Relaxed structures from a DFT study of randomly placed Co atoms on Si sites in CoSi2 (Fm-3m); 12.1 per 100 lattice sites, or 18% of the Si sites, begun with parallel moments

They can include metastable forms, forms that only their symmetry keeps from distorting, and reference structures, such as a clean host or a free molecule. Many lattices were held, and may come from another functional. Learned potentials proposed many of the starting structures, and made any amorphous part.

A periodic cell (94 Co and 113 Si atoms, net moment 5.8 μB), relaxed in PBEsol with the lattice free:
207
Lattice="5.2979 -7.9386 7.9158 -10.6018 -7.9454 -2.6415 7.9571 -7.9506 -10.5733" pbc="T T T"
Si -1.315 -14.573 -11.902
Co 2.649 -13.251 -10.569
Co -2.632 -13.228 -10.564
Co 5.319 -10.608 -10.597
Co -0.019 -15.902 -10.544
Si 1.333 -17.236 -9.274
Si -3.987 -14.565 -9.266
Si 1.318 -11.92 -9.27
Si 3.995 -11.89 -9.264
Co 3.994 -9.28 -9.253
Si 6.598 -9.302 -9.257
Co -1.305 -17.231 -9.235
Si -1.34 -14.561 -9.238
Si 1.33 -14.577 -9.224
Si 3.968 -14.579 -9.249
Co -1.316 -11.903 -9.244
Co 6.662 -11.911 -9.237
Co 5.31 -13.236 -7.951
Co 0.006 -18.549 -7.93
Co -2.623 -15.892 -7.925
Co 2.644 -15.915 -7.936
Co -5.284 -13.249 -7.92
Co 0.004 -13.229 -7.931
Co -2.652 -10.58 -7.921
Co 2.665 -10.598 -7.936
Co 7.945 -10.552 -7.909
Co 5.306 -7.962 -7.933
Si 9.283 -11.881 -6.658
Co 1.308 -19.88 -6.61
Si 3.949 -19.853 -6.624
Si -1.338 -17.228 -6.602
Si 1.317 -17.212 -6.621
Si 3.988 -17.215 -6.608
Si -3.943 -14.595 -6.613
Co 1.325 -14.552 -6.618
Co 3.946 -14.552 -6.616
Si 6.587 -14.58 -6.603
Si -1.296 -14.544 -6.591
Si -6.623 -11.908 -6.606
Si -3.971 -11.926 -6.583
Si -1.35 -11.902 -6.637
Si 1.357 -11.93 -6.614
Si 4.002 -11.933 -6.584
Si 6.641 -11.931 -6.631
Si -3.984 -9.291 -6.609
Si -1.305 -9.276 -6.578
Si 1.31 -9.271 -6.615
Si 3.987 -9.285 -6.636
Si 6.665 -9.262 -6.575
Si 3.972 -6.605 -6.618
Co 2.615 -18.552 -5.312
Co 0.014 -15.882 -5.294
Co 5.291 -15.907 -5.283
Co -2.64 -13.252 -5.275
Co 2.658 -13.21 -5.273
Co 7.976 -13.244 -5.3
Co -5.31 -10.614 -5.254
Co 0.025 -10.629 -5.285
Co 5.326 -10.596 -5.284
Co 2.665 -7.957 -5.303
Co -2.65 -7.946 -5.285
Si 1.295 -19.881 -3.993
Si 6.638 -19.859 -3.985
Si 3.974 -19.818 -3.955
Co -1.323 -17.205 -3.975
Co 3.94 -17.225 -3.977
Si 6.587 -17.223 -3.979
Si 9.278 -17.209 -3.965
Si 3.991 -14.583 -3.994
Si 6.671 -14.563 -3.977
Co 9.338 -14.579 -3.991
Si 1.332 -14.518 -4.013
Co 11.886 -14.546 -3.973
Si 9.324 -11.972 -3.969
Si -1.313 -11.915 -3.973
Co 1.325 -11.944 -3.961
Si 3.963 -11.927 -3.953
Si 6.65 -11.898 -3.957
Si -3.969 -9.258 -3.977
Si -1.339 -9.288 -3.966
Si 1.342 -9.288 -3.962
Si 4.007 -9.265 -3.976
Co 6.66 -9.275 -3.965
Si -3.996 -6.607 -3.969
Si -1.31 -6.604 -3.983
Si 1.345 -6.615 -3.963
Si 3.974 -6.625 -3.965
Si 1.34 -3.994 -3.963
Si 1.333 -17.213 -3.939
Si -3.986 -14.571 -3.937
Si -1.328 -14.599 -3.932
Co -6.629 -11.929 -3.934
Si -3.973 -11.931 -3.939
Si -9.275 -9.267 -3.947
Si -6.62 -9.279 -3.937
Co -2.651 -15.909 -2.688
Co 2.641 -15.858 -2.665
Co 7.974 -15.882 -2.668
Co 13.224 -15.879 -2.665
Co 5.311 -13.252 -2.684
Co -5.321 -13.24 -2.658
Co 2.657 -10.6 -2.653
Co 7.983 -10.607 -2.653
Co 0.004 -7.951 -2.667
Co 5.332 -7.971 -2.653
Co -0.011 -18.535 -2.647
Co 5.313 -18.531 -2.648
Co 0.007 -13.233 -2.648
Co 10.581 -13.238 -2.6
Co -7.956 -10.596 -2.625
Co -2.658 -10.612 -2.624
Co -5.288 -7.935 -2.623
Co -2.663 -5.312 -2.636
Co 2.678 -5.286 -2.618
Si -1.336 -17.181 -1.351
Si 3.95 -17.226 -1.37
Si 3.97 -14.525 -1.356
Si 6.615 -14.546 -1.351
Si 1.347 -11.901 -1.353
Si 1.342 -19.828 -1.339
Co 1.328 -17.201 -1.344
Si 6.675 -17.195 -1.35
Co -3.954 -14.573 -1.315
Co -1.342 -14.564 -1.347
Si 1.288 -14.607 -1.338
Si 9.284 -14.578 -1.34
Si 11.939 -14.545 -1.328
Co -3.964 -11.97 -1.321
Si -1.363 -11.969 -1.299
Si -6.628 -11.918 -1.332
Co 4.022 -11.913 -1.329
Co 6.595 -11.895 -1.337
Si 9.256 -11.896 -1.309
Si -9.29 -9.278 -1.32
Si -3.977 -9.283 -1.321
Si -1.314 -9.253 -1.336
Si 1.311 -9.263 -1.313
Si 3.951 -9.288 -1.326
Si 6.657 -9.311 -1.33
Si -6.632 -9.243 -1.315
Si -6.63 -6.626 -1.304
Co -3.976 -6.618 -1.312
Si -1.326 -6.624 -1.329
Si 1.307 -6.63 -1.329
Si 3.996 -6.64 -1.333
Si -3.982 -3.994 -1.334
Si -1.319 -3.975 -1.309
Si 1.329 -3.959 -1.32
Co 0.005 -15.906 -0.003
Co 5.293 -15.893 -0.043
Co -2.642 -13.243 0.047
Co 2.645 -13.226 -0.04
Co 7.924 -13.234 -0.025
Co -5.291 -10.62 -0.022
Co -0.02 -10.615 -0.014
Co 5.295 -10.55 0.021
Co -2.672 -7.938 -0.015
Co 2.656 -7.939 0.006
Co 0.003 -5.293 -0.016
Si -1.324 -17.21 1.337
Si -3.983 -14.554 1.305
Si -1.317 -14.573 1.284
Si 3.975 -14.57 1.307
Si 6.617 -14.57 1.315
Si 1.344 -14.549 1.32
Si -6.612 -11.926 1.344
Si -3.967 -11.931 1.305
Co -1.341 -11.915 1.305
Si 1.309 -11.904 1.326
Si 3.954 -11.917 1.277
Si 6.637 -11.864 1.285
Si 9.289 -11.94 1.324
Si -4.001 -9.261 1.326
Si -1.339 -9.269 1.294
Si 1.319 -9.264 1.297
Si 3.992 -9.255 1.338
Co 6.629 -9.232 1.307
Si -1.325 -6.614 1.294
Si 1.332 -6.592 1.306
Si 4.015 -6.624 1.319
Co 1.303 -3.967 1.321
Co -2.666 -15.897 2.638
Co -5.309 -13.243 2.64
Co -0.029 -13.224 2.615
Co 5.308 -13.214 2.609
Co -2.653 -10.591 2.622
Co 2.66 -10.582 2.637
Co 7.958 -10.576 2.623
Co -0.004 -7.931 2.629
Co 2.648 -5.281 2.624
Co 5.287 -7.934 2.656
Si -4 -14.571 3.946
Si -1.333 -11.912 3.946
Si 1.322 -11.92 3.945
Si -1.315 -9.26 3.947
Si 1.339 -9.264 3.947
Co 3.991 -9.256 3.944
Si 6.615 -9.264 3.922
Si -1.337 -14.581 3.954
Si 3.961 -11.911 3.963
Si 1.322 -6.62 3.973
Si 3.969 -6.624 3.959
Co 2.666 -7.966 5.242
Co -2.667 -13.227 5.273
Co -0.002 -10.58 5.269
Co 5.299 -10.58 5.253
Si 3.981 -9.247 6.558

A periodic cell (94 Co and 113 Si atoms, net moment 34.6 μB), relaxed in PBEsol with the lattice free:
207
Lattice="5.2945 -7.9391 7.9192 -10.5995 -7.9512 -2.6448 7.9501 -7.9524 -10.5777" pbc="T T T"
Si -1.321 -14.58 -11.917
Co -0.024 -15.905 -10.556
Co 2.638 -13.257 -10.57
Co -2.634 -13.24 -10.576
Co 5.306 -10.611 -10.586
Si 1.327 -17.237 -9.279
Si -3.99 -14.575 -9.278
Co -1.319 -11.907 -9.252
Si 1.314 -11.922 -9.275
Si 3.98 -11.9 -9.264
Co 3.98 -9.287 -9.26
Si 6.603 -9.302 -9.262
Co -1.318 -17.237 -9.242
Si -1.349 -14.576 -9.245
Si 1.317 -14.578 -9.225
Si 3.962 -14.577 -9.25
Co 6.659 -11.913 -9.237
Co 5.307 -13.233 -7.952
Co -0.004 -18.551 -7.937
Co -2.636 -15.901 -7.923
Co 2.642 -15.917 -7.946
Co -5.286 -13.254 -7.935
Co -0.013 -13.227 -7.941
Co -2.655 -10.571 -7.93
Co 2.659 -10.6 -7.937
Co 7.952 -10.554 -7.911
Co 5.3 -7.965 -7.943
Co 1.309 -19.887 -6.616
Si 3.944 -19.865 -6.633
Si -1.346 -17.235 -6.599
Si 1.316 -17.217 -6.631
Si 3.985 -17.212 -6.621
Si -3.953 -14.599 -6.618
Si 6.585 -14.578 -6.606
Si -1.303 -14.544 -6.599
Co 1.329 -14.546 -6.627
Co 3.944 -14.543 -6.622
Si -6.625 -11.915 -6.613
Si -3.978 -11.925 -6.596
Si -1.361 -11.9 -6.638
Si 1.346 -11.937 -6.621
Si 3.988 -11.943 -6.585
Si 6.643 -11.93 -6.631
Si 9.273 -11.89 -6.649
Si -3.988 -9.288 -6.609
Si -1.307 -9.277 -6.576
Si 1.309 -9.275 -6.611
Si 3.979 -9.283 -6.638
Si 6.65 -9.262 -6.577
Si 3.964 -6.604 -6.628
Co 2.619 -18.55 -5.315
Co 0.016 -15.88 -5.308
Co 5.285 -15.898 -5.299
Co -2.652 -13.252 -5.283
Co 2.638 -13.212 -5.266
Co 7.968 -13.246 -5.295
Co -5.314 -10.614 -5.262
Co 0.021 -10.635 -5.285
Co 5.314 -10.604 -5.292
Co 2.661 -7.954 -5.3
Co -2.652 -7.946 -5.285
Si 1.295 -19.883 -4
Si 6.626 -19.866 -3.988
Si 3.971 -19.834 -3.965
Co -1.325 -17.209 -3.982
Si 1.319 -17.216 -3.951
Co 3.947 -17.226 -3.985
Si 6.579 -17.22 -3.986
Si 9.275 -17.213 -3.965
Si 3.981 -14.586 -3.994
Si 6.661 -14.565 -3.974
Co 9.327 -14.578 -3.989
Si 1.323 -14.527 -4.007
Co 11.883 -14.534 -3.976
Si 9.321 -11.967 -3.97
Si -1.32 -11.923 -3.977
Co 1.325 -11.948 -3.953
Si 6.637 -11.904 -3.96
Si -9.271 -9.273 -3.953
Si -3.975 -9.258 -3.98
Si -1.338 -9.29 -3.967
Si 1.339 -9.293 -3.96
Si 4.006 -9.265 -3.979
Co 6.647 -9.281 -3.967
Si -3.995 -6.605 -3.965
Si -1.315 -6.603 -3.981
Si 1.346 -6.614 -3.958
Si 3.977 -6.624 -3.968
Si 1.341 -3.992 -3.96
Si -3.989 -14.573 -3.942
Si -1.339 -14.605 -3.947
Co -6.629 -11.929 -3.939
Si -3.98 -11.929 -3.943
Si 3.954 -11.926 -3.948
Si -6.622 -9.285 -3.933
Co 5.299 -18.532 -2.652
Co -2.653 -15.91 -2.677
Co 2.635 -15.872 -2.664
Co 7.964 -15.884 -2.672
Co 13.213 -15.877 -2.679
Co 5.301 -13.255 -2.682
Co -5.323 -13.241 -2.661
Co 7.96 -10.614 -2.661
Co -0.002 -7.95 -2.666
Co 0.003 -18.537 -2.638
Co -0.009 -13.245 -2.644
Co 10.574 -13.233 -2.601
Co -7.954 -10.603 -2.619
Co -2.663 -10.61 -2.63
Co 2.658 -10.597 -2.644
Co 5.327 -7.971 -2.649
Co -5.287 -7.936 -2.623
Co -2.663 -5.308 -2.633
Co 2.68 -5.284 -2.617
Si -1.34 -17.194 -1.354
Si 3.954 -17.215 -1.363
Si 3.964 -14.529 -1.352
Si 1.342 -11.906 -1.354
Si 1.347 -19.84 -1.339
Co 1.323 -17.202 -1.343
Si 6.664 -17.194 -1.349
Co -3.967 -14.561 -1.328
Co -1.358 -14.566 -1.34
Si 1.292 -14.601 -1.336
Si 9.275 -14.574 -1.348
Si 6.604 -14.55 -1.349
Si 11.932 -14.547 -1.335
Co -3.966 -11.963 -1.317
Si -1.364 -11.959 -1.31
Si -6.619 -11.922 -1.328
Co 4.02 -11.911 -1.325
Co 6.581 -11.895 -1.337
Si 9.253 -11.88 -1.308
Si -9.29 -9.273 -1.329
Si -3.972 -9.28 -1.319
Si -1.318 -9.255 -1.334
Si 1.305 -9.264 -1.313
Si 3.951 -9.286 -1.322
Si 6.659 -9.308 -1.327
Si -6.633 -9.245 -1.316
Si -6.629 -6.628 -1.305
Co -3.981 -6.62 -1.311
Si -1.33 -6.623 -1.326
Si 1.307 -6.629 -1.33
Si 3.993 -6.639 -1.331
Si -3.985 -4.003 -1.328
Si -1.322 -3.976 -1.3
Si 1.332 -3.961 -1.309
Co 0 -15.906 -0.017
Co 5.29 -15.892 -0.032
Co -2.632 -13.245 0.039
Co 2.643 -13.226 -0.036
Co 7.917 -13.231 -0.033
Co -5.291 -10.611 -0.019
Co -0.025 -10.616 -0.016
Co 5.298 -10.55 0.024
Co -2.668 -7.932 -0.01
Co 2.647 -7.941 0.004
Co 0.004 -5.299 -0.014
Si -1.329 -17.218 1.327
Si -3.98 -14.57 1.291
Si -1.318 -14.585 1.289
Si 1.338 -14.552 1.317
Si 3.973 -14.569 1.313
Si 6.613 -14.566 1.319
Si -6.609 -11.927 1.345
Si -3.964 -11.935 1.296
Co -1.344 -11.92 1.305
Si 1.304 -11.905 1.326
Si 3.951 -11.917 1.284
Si 6.629 -11.877 1.286
Si 9.283 -11.94 1.319
Si -3.995 -9.26 1.327
Si -1.336 -9.266 1.298
Si 1.313 -9.264 1.304
Si 3.975 -9.26 1.332
Co 6.614 -9.229 1.304
Si -1.316 -6.614 1.305
Si 1.331 -6.598 1.316
Si 4.005 -6.624 1.318
Co 1.295 -3.964 1.326
Co -2.664 -15.908 2.634
Co -5.298 -13.252 2.624
Co -0.031 -13.233 2.616
Co 5.303 -13.214 2.62
Co -2.653 -10.595 2.62
Co 2.652 -10.586 2.64
Co 7.948 -10.579 2.617
Co -0.003 -7.934 2.644
Co 2.643 -5.276 2.629
Co 5.278 -7.947 2.655
Si -3.997 -14.574 3.939
Si -1.334 -11.913 3.945
Si 1.316 -11.922 3.949
Si 6.614 -9.272 3.93
Si -1.344 -14.588 3.951
Si 3.954 -11.912 3.971
Si -1.314 -9.268 3.956
Si 1.34 -9.266 3.959
Co 3.989 -9.264 3.951
Si 1.324 -6.622 3.983
Si 3.966 -6.622 3.957
Co -2.663 -13.234 5.271
Co -0.003 -10.587 5.28
Co 5.298 -10.587 5.266
Co 2.672 -7.965 5.253
Si 3.977 -9.255 6.57

A periodic cell (94 Co and 113 Si atoms, net moment 35.3 μB), relaxed in PBEsol with the lattice free:
207
Lattice="7.941 7.9382 -5.2917 -10.6045 7.9567 -2.6428 -0.0089 7.9527 13.2378" pbc="T T T"
Si -3.981 14.571 -6.619
Si -1.352 14.556 -6.585
Co -0.039 10.57 -5.27
Co -2.692 13.214 -5.257
Si 3.972 6.608 -3.955
Si 3.955 9.24 -3.984
Co -3.951 9.328 -3.978
Si 1.313 9.282 -3.968
Si -1.366 11.892 -3.953
Si 1.328 11.915 -3.967
Si 3.981 11.93 -3.96
Co -6.597 11.976 -3.974
Si -1.331 14.564 -3.969
Si 1.328 14.559 -3.974
Co -1.366 9.244 -3.929
Si 6.615 9.261 -3.934
Co -4.028 11.902 -3.9
Si -3.996 14.544 -3.942
Co 2.623 5.28 -2.696
Co -5.278 7.986 -2.67
Co 5.279 7.917 -2.62
Co -10.601 7.961 -2.633
Co 0.037 7.973 -2.636
Co -7.932 10.623 -2.638
Co -2.628 10.602 -2.59
Co 2.663 10.583 -2.646
Co -0.002 13.229 -2.646
Co -5.32 13.321 -2.599
Co -2.648 15.876 -2.642
Si -3.994 3.964 -1.337
Si -1.324 4.014 -1.295
Si 1.375 3.994 -1.329
Si -6.605 6.65 -1.332
Si -3.968 6.64 -1.319
Co -1.301 6.628 -1.297
Co 1.313 6.607 -1.341
Co 3.944 6.577 -1.318
Si -1.33 9.218 -1.316
Si 3.969 9.248 -1.316
Si 6.631 9.233 -1.295
Si -9.265 9.276 -1.331
Si -6.628 9.269 -1.307
Si -3.994 9.31 -1.331
Si 1.344 9.26 -1.307
Si -6.602 11.945 -1.343
Co -3.969 11.946 -1.346
Si -1.327 11.918 -1.295
Si 1.309 11.891 -1.304
Si 3.981 11.9 -1.304
Si -1.347 14.538 -1.323
Co -3.994 14.577 -1.284
Si 1.307 14.574 -1.322
Co -3.979 17.191 -1.302
Si -1.349 17.195 -1.297
Co -2.621 2.677 0.036
Co -5.292 5.305 -0.002
Co 0.038 5.272 -0.003
Co 2.652 7.935 0.004
Co -7.946 7.961 0.012
Co -2.682 7.952 -0.006
Co -5.305 10.633 0.01
Co -0.018 10.557 0.027
Co 5.325 10.571 0.012
Co -7.975 13.244 0.027
Co -2.629 13.231 0.022
Co 2.642 13.245 -0.002
Co -5.352 15.914 0.024
Co 0 15.892 -0.009
Co -2.66 18.535 0
Co -1.308 4.022 1.325
Si -3.992 6.649 1.345
Co -1.328 6.63 1.287
Si 1.298 6.627 1.303
Co -1.332 9.226 1.336
Si -9.294 9.288 1.316
Si -6.617 9.291 1.335
Si -3.961 9.268 1.314
Si 1.327 9.254 1.342
Si 3.976 9.264 1.33
Co -9.275 11.911 1.339
Si -6.67 11.927 1.332
Si -1.314 11.895 1.331
Si 1.312 11.934 1.334
Si 3.961 11.922 1.314
Si 6.633 11.897 1.324
Si -3.977 11.952 1.313
Si 1.319 14.546 1.32
Si -6.615 14.59 1.326
Co -3.978 14.574 1.293
Si -1.337 14.592 1.328
Si 3.96 14.597 1.331
Si -3.976 17.188 1.303
Co -1.338 17.214 1.339
Si 1.279 17.213 1.334
Si -1.341 19.836 1.337
Si 1.312 3.961 1.352
Si 3.946 6.627 1.352
Co -2.664 5.315 2.646
Co -2.644 10.58 2.638
Co 2.648 10.605 2.648
Co -5.297 13.251 2.643
Co 5.331 13.279 2.593
Co -2.668 15.895 2.646
Co -2.665 21.199 2.646
Co -0.012 2.654 2.652
Co 0.015 7.942 2.666
Co -5.319 7.98 2.67
Co -7.976 10.605 2.666
Co -0.02 13.258 2.666
Co 2.618 15.907 2.658
Co -0.015 18.539 2.659
Si -1.332 3.998 3.927
Si 3.993 11.955 3.934
Si -3.959 6.622 3.961
Co -1.321 6.613 3.963
Si 1.286 6.606 3.989
Co -6.658 9.292 3.972
Si -3.993 9.277 3.992
Si -1.305 9.265 3.963
Si 1.33 9.267 3.972
Si 3.932 9.257 3.992
Si -6.614 11.92 3.973
Si -3.975 11.896 3.973
Si -1.337 11.933 3.976
Si 1.332 11.921 3.984
Si 6.614 11.937 3.968
Si -9.292 11.961 3.961
Si -6.659 14.559 3.979
Si -3.972 14.579 3.955
Co -1.343 14.588 3.967
Si 1.29 14.597 4
Si 3.968 14.558 3.956
Si 6.61 14.585 3.964
Si -6.627 17.238 3.964
Si -4.003 17.24 3.98
Si -1.333 17.197 3.972
Co 1.288 17.202 3.984
Si -3.997 19.883 3.974
Si -1.349 19.892 3.983
Co 0.005 5.233 5.258
Co 2.622 7.911 5.325
Co -2.651 7.953 5.285
Co -5.337 10.592 5.297
Co 0.001 10.612 5.305
Co 5.297 10.594 5.265
Co -7.984 13.264 5.283
Co -2.655 13.251 5.284
Co 2.652 13.255 5.272
Co -5.324 15.9 5.284
Co -0.033 15.899 5.311
Co 5.271 15.905 5.294
Co -2.67 18.549 5.295
Co 2.607 18.516 5.301
Co -0.012 21.195 5.319
Co -1.277 6.614 6.553
Co 1.269 6.6 6.607
Si -3.973 9.28 6.609
Si -1.351 9.26 6.624
Si 1.299 9.264 6.61
Si -3.991 11.929 6.6
Si -1.322 11.915 6.629
Si 3.955 11.925 6.591
Si -6.645 11.969 6.616
Co 1.284 11.986 6.63
Co 1.291 14.535 6.615
Si -9.29 14.591 6.614
Si -6.626 14.581 6.636
Si -4.004 14.571 6.604
Si -1.351 14.603 6.625
Si 3.945 14.57 6.61
Si 6.613 14.574 6.614
Si -4.016 17.23 6.638
Si -1.377 17.234 6.645
Si 1.284 17.193 6.613
Si 3.993 17.247 6.65
Si -6.667 17.251 6.582
Si -4.007 19.873 6.636
Si -1.346 19.882 6.626
Si 1.293 19.854 6.653
Co -0.015 7.956 7.938
Co -2.666 10.605 7.945
Co 2.605 10.622 7.894
Co 5.277 13.248 7.936
Co -7.958 15.92 7.937
Co -2.692 15.899 7.925
Co 2.618 15.878 7.92
Co -5.334 18.556 7.934
Co -5.304 13.247 7.959
Co -0.076 13.291 7.978
Si 1.283 11.921 9.222
Si -4.006 9.282 9.272
Si -1.32 9.289 9.268
Si 1.305 9.277 9.268
Si -6.647 11.916 9.276
Si -3.979 11.938 9.294
Si -1.35 11.949 9.286
Si 3.951 11.91 9.27
Si -9.281 14.589 9.275
Si -6.642 14.59 9.28
Si -3.966 14.594 9.266
Co -1.343 14.624 9.293
Si 1.284 14.577 9.279
Si -6.625 17.264 9.261
Co -0.01 10.619 10.609
Co -2.657 13.265 10.612
Si -1.332 9.27 11.92
Si 1.316 9.28 11.921

A periodic cell (94 Co and 113 Si atoms, net moment 37.2 μB), relaxed in PBEsol with the lattice free:
207
Lattice="7.9392 7.9359 -5.2892 -10.6046 7.9579 -2.6401 -0.0104 7.9568 13.239" pbc="T T T"
Co -2.663 15.897 -7.915
Si -3.986 14.577 -6.609
Si -1.346 14.556 -6.584
Co -0.034 10.575 -5.264
Co -2.692 13.221 -5.256
Si 3.949 9.247 -3.98
Co -3.948 9.323 -3.973
Si 1.316 9.287 -3.964
Si -1.368 11.897 -3.952
Si 1.325 11.924 -3.96
Si 3.976 11.93 -3.955
Co -6.599 11.969 -3.967
Si -1.337 14.575 -3.966
Si 1.33 14.566 -3.969
Si 3.971 6.61 -3.948
Co -1.364 9.25 -3.927
Si 6.613 9.267 -3.928
Co -4.028 11.905 -3.899
Si -3.997 14.555 -3.945
Co 2.624 5.274 -2.693
Co -5.279 7.981 -2.672
Co 5.273 7.929 -2.616
Co 0.04 7.98 -2.634
Co -7.936 10.619 -2.631
Co -2.629 10.606 -2.587
Co 2.658 10.591 -2.638
Co -0.007 13.241 -2.645
Co -5.326 13.329 -2.605
Co -2.652 15.891 -2.642
Si -3.993 3.965 -1.338
Si -1.325 4.01 -1.296
Si 1.371 3.991 -1.323
Si -3.968 6.638 -1.322
Co -1.298 6.632 -1.298
Co 1.31 6.608 -1.339
Co 3.933 6.586 -1.32
Si -6.606 6.65 -1.331
Si -1.333 9.223 -1.315
Si 6.623 9.247 -1.291
Si -9.271 9.281 -1.323
Si -6.627 9.269 -1.306
Si -4.002 9.314 -1.333
Si 1.337 9.27 -1.301
Si 3.967 9.259 -1.308
Si -6.604 11.95 -1.345
Co -3.979 11.949 -1.349
Si -1.334 11.93 -1.295
Si 1.3 11.9 -1.298
Si 3.975 11.906 -1.293
Co -4.006 14.597 -1.291
Si -1.354 14.551 -1.325
Si 1.302 14.581 -1.315
Co -3.981 17.202 -1.295
Si -1.352 17.207 -1.294
Co -2.625 2.68 0.038
Co -5.29 5.308 -0.002
Co 0.032 5.27 0.001
Co 2.644 7.945 0.004
Co -7.945 7.968 0.015
Co -2.691 7.956 -0.01
Co -5.311 10.635 0.012
Co -0.028 10.566 0.031
Co 5.322 10.581 0.026
Co -2.643 13.245 0.014
Co 2.634 13.25 0.007
Co -5.363 15.93 0.024
Co -0.007 15.898 -0.004
Co -2.659 18.545 0.008
Co -1.314 4.025 1.327
Co -1.333 6.641 1.286
Si 1.291 6.634 1.297
Si 3.943 6.636 1.347
Si -3.992 6.654 1.348
Co -1.336 9.229 1.336
Si -9.292 9.301 1.317
Si -6.62 9.298 1.345
Si -3.963 9.273 1.315
Si 1.32 9.266 1.346
Si 3.962 9.275 1.333
Co -9.274 11.925 1.337
Si -6.667 11.941 1.331
Si -1.325 11.911 1.329
Si 1.303 11.939 1.343
Si 3.954 11.931 1.328
Si 6.634 11.908 1.333
Si -3.98 11.956 1.31
Si -6.616 14.598 1.329
Co -3.982 14.592 1.288
Si -1.343 14.594 1.33
Si 1.312 14.552 1.328
Si 3.96 14.599 1.336
Si -3.979 17.195 1.305
Co -1.342 17.216 1.34
Si 1.281 17.217 1.335
Si -1.342 19.845 1.344
Si 1.314 3.966 1.352
Co -2.667 5.318 2.647
Co -2.644 10.586 2.637
Co -5.288 13.264 2.641
Co 5.327 13.282 2.602
Co -2.667 15.902 2.649
Co -5.307 18.551 2.635
Co -0.014 2.665 2.655
Co 2.63 5.297 2.664
Co 0.016 7.948 2.667
Co -5.318 7.986 2.676
Co -7.976 10.621 2.67
Co 2.639 10.614 2.66
Co -0.026 13.265 2.671
Co 2.615 15.908 2.664
Co -0.022 18.537 2.658
Co -2.674 21.198 2.656
Si -1.34 4.004 3.935
Si 3.991 11.955 3.946
Si -3.962 6.623 3.967
Co -1.318 6.616 3.956
Si 1.292 6.614 3.986
Co -6.662 9.299 3.972
Si -3.987 9.281 3.991
Si -1.304 9.274 3.963
Si 1.331 9.268 3.981
Si 3.93 9.264 4
Si -6.608 11.933 3.97
Si -3.969 11.905 3.972
Si -1.334 11.933 3.981
Si 1.326 11.93 3.996
Si 6.609 11.937 3.975
Si -9.292 11.971 3.968
Si -6.648 14.564 3.985
Si -3.962 14.584 3.963
Co -1.345 14.594 3.975
Si 1.289 14.596 4.011
Si 3.963 14.561 3.967
Si 6.605 14.585 3.972
Si -6.624 17.236 3.977
Si -4 17.239 3.989
Si -1.332 17.197 3.983
Co 1.282 17.202 3.986
Si -3.999 19.883 3.991
Si -1.353 19.887 3.987
Co 0.009 5.24 5.253
Co 2.624 7.914 5.333
Co -2.646 7.954 5.284
Co -5.334 10.595 5.291
Co 0.002 10.613 5.314
Co -2.649 13.25 5.292
Co -7.981 13.271 5.285
Co 2.651 13.254 5.287
Co -5.319 15.9 5.295
Co -0.032 15.898 5.322
Co 5.269 15.908 5.302
Co -2.67 18.547 5.307
Co 2.603 18.514 5.302
Co -0.013 21.192 5.319
Co -1.276 6.612 6.554
Co 1.271 6.603 6.608
Si -3.974 9.28 6.607
Si -1.347 9.257 6.626
Si 1.3 9.265 6.618
Si -3.987 11.925 6.601
Si -1.317 11.917 6.639
Si 3.956 11.923 6.603
Si -6.645 11.97 6.613
Co 1.279 11.987 6.646
Co 1.287 14.53 6.632
Si -9.292 14.587 6.62
Si -6.622 14.578 6.642
Si -4 14.568 6.612
Si -1.349 14.602 6.635
Si 3.948 14.571 6.62
Si 6.608 14.574 6.621
Si -6.667 17.246 6.593
Si -4.015 17.228 6.649
Si 1.283 17.197 6.621
Si -4.007 19.873 6.65
Si -1.348 19.886 6.631
Si -1.374 17.236 6.659
Si 3.989 17.251 6.655
Si 1.295 19.857 6.654
Co -0.014 7.952 7.941
Co -2.662 10.601 7.945
Co 2.604 10.62 7.904
Co -7.958 15.914 7.942
Co -2.692 15.899 7.933
Co 2.617 15.881 7.926
Co -5.336 18.551 7.945
Co -5.301 13.24 7.96
Co 5.276 13.248 7.95
Co -0.083 13.293 7.999
Si 1.28 11.919 9.232
Si -4.003 9.285 9.273
Si -1.318 9.288 9.273
Si 1.304 9.271 9.274
Si -6.65 11.911 9.271
Si -3.977 11.935 9.295
Si -1.353 11.939 9.295
Si 3.95 11.906 9.28
Si -9.285 14.589 9.279
Si -6.639 14.584 9.28
Si -3.967 14.59 9.268
Co -1.345 14.632 9.308
Si 1.286 14.582 9.289
Si -6.633 17.26 9.27
Co -0.01 10.615 10.617
Co -2.657 13.265 10.614
Si -1.335 9.274 11.929
Si 1.317 9.278 11.924
